Calculated properties

crystal & system & theory & remark & result \\
\hline
bilayer of GaSe-type GaInSe2 (Se-In-Ga-Se from the bottom) on ZrSe2 sliding from AbC AbbA to AbC BccB stacking & sites lettered from the bottom, anions in capitals, strained to a common lattice & r²SCAN+rVV10 & not checked against measurements; the shear stress is rough & peak interlayer shear stress (out of AbC AbbA stacking) 333 MPa \\
an antiparallel bilayer of MoS2 sliding from AbA BaB to AbA CbC stacking & sites lettered from the bottom, anions in capitals & optB86b-vdW & not checked against measurements & maximum lateral restoring force per unit area for interlayer sliding out of AbA BaB stacking 567 MPa \\
HfSSe-on-SnS2 bilayer, with the HfSSe layer ordered S-Hf-Se upward, going from AbC AbC to AbC BcA stacking by sliding & sites lettered from the bottom, anions in capitals, strained to a common lattice & DFT-LDA & not checked against measurements & max. interlayer shear stress τ_max leaving AbC AbC stacking order 484 MPa \\
a bilayer of HfSSe (Se-Hf-S from the bottom) on GaSe sliding from AbbA BcA to AbbA CaB stacking & sites lettered from the bottom, anions in capitals, strained to a common lattice & DFT-LDA & not checked against measurements & peak interlayer shear stress (out of AbbA BcA stacking) 418 MPa \\
PtSSe-on-SnS2 bilayer, with the PtSSe layer ordered Se-Pt-S upward, going from AbC AbC to AbC BcA stacking by sliding & sites lettered from the bottom, anions in capitals, strained to a common lattice & DFT-LDA & not checked against measurements & peak interlayer shear stress (out of AbC BcA stacking) 574 MPa \\
bilayer of GaSe-type GaInS2 (S-Ga-In-S from the bottom) on GaSe sliding from AbbA BccB to AbbA CaaC stacking & sites lettered from the bottom, anions in capitals, strained to a common lattice & DFT-LDA & not checked against measurements & peak interlayer shear stress (out of AbbA BccB stacking) 345 MPa \\
a bilayer of GaSe-type Ga2SSe (S-Ga-Ga-Se from the bottom) on GaSe sliding from AbbA BccB to AbbA CaaC stacking & sites lettered from the bottom, anions in capitals, strained to a common lattice & DFT-LDA & not checked against measurements & peak interlayer shear stress (out of AbbA BccB stacking) 335 MPa \\